Simulation summary

According to PBEsol+SOC, Ag5NaPo2F2 in I4/mmm (remark: doubtful: it includes the strain energy of another functional's geometry) has an enthalpy of formation of -0.39 eV per atom.

According to r²SCAN, PtSnHf2Se8 in P3m1 (remark: doubtful: it includes the strain energy of another functional's geometry) has an enthalpy of formation of -1.00 eV per atom.

At the GGA-PBEsol level, CaGa2Se4 in I422 shows a frequency of the lowest Γ-point optical mode (negative values denote imaginary frequencies) of 60.11 1/cm, an ε_∞ (isotropic average) of 7.695, a long-wavelength refractive index n_∞ averaged over polarisation directions of 2.774 and a birefringence (n_e − n_o) of 0.413.

According to r²SCAN, In2BNP2 in Cm (-2.25% axial strain in the [001] direction) has a V/N of 17.0 A^3/atom.